DFT results

Compound	Symmetry	System	Method	Computed minimum direct energy gap [eV]	measured
K2SrOsO6	Fm-3m	-	HSE	2.091	-
rhombohedral ordered PbS₀.₇₅Te₀.₂₅	R3m	-	r²SCAN	1.784	-
monoclinic Pb₂Ti₃O₈	C2/m	+1% biaxial strain in the (010) plane	HSE	3.139	-
tetragonal AlP (aluminum monophosphide)	P4₂/mnm	-3% uniaxial strain along [001]	GW (G₀W₀@r2SCAN)	3.427	unstrained AlP (F-43m): smallest direct gap 3.6 eV (298 K, at zone centre)
tetragonal PbZn₄SSe₄	I4̄m2	-	r²SCAN	1.782	-
tetragonal KHBr₂	I4/mcm	-	HSE	5.675	-
KLiTlSb	R3m	-	AM05	1.093	-
monoclinic Sn₂PtS₃Se₃	Cm	-	HSE	1.874	-